Within rev-vdW-DF2, HI_ads → H_ads + I_ads on the (0001) surface of cobalt (remark: not checked against measurements) is found to have a reaction energy with each species adsorbed separately of -2.08 eV.